{"compound": "bulk Hf0.5Zr0.5O2 crystal with the polar Pca2_1 structure", "system": "ordered alloy, at +2% biaxial strain in its (111) plane", "method": "r²SCAN+rVV10", "remark": "not checked against measurements", "edge a of its 12-atom cell [Å]": 5.295, "edge b of its 12-atom cell [Å]": 5.076, "edge c of its 12-atom cell [Å]": 5.091}